Computed values

HSE predicts that the B-for-Al or B-for-Ga substitution at the heterointerface of AlAs on (001)-oriented GaAs (sheet concentration of 1.56×10¹⁴ atoms/cm²) has an energy difference ΔE (Ga site in the bulk-like region of GaAs minus main interfacial site) of 0.00 eV, an energy difference ΔE when replacing Ga in the fourth GaAs atomic layer, measured from the main interface site of 0.00 eV, an energy for Ga-site substitution in the second GaAs atomic layer with respect to the main interfacial site of 0.04 eV and an energy difference ΔE (Al site in the bulk-like region of AlAs minus main interfacial site) of 0.15 eV.